Compound & Symmetry & Theory & Remark & Result \\
\hline
orthorhombic iridium(IV) fluoride & Fdd2, No. 43 & rev-vdW-DF2 & open d shells are described poorly without a U & shortest F-F interatomic distance 2.727 Å; nearest F–Ir separation 1.880 Å \\
WF6 & Pnma & rev-vdW-DF2 & has imaginary modes & shortest F-F interatomic distance 2.615 Å; nearest F–W separation 1.851 Å \\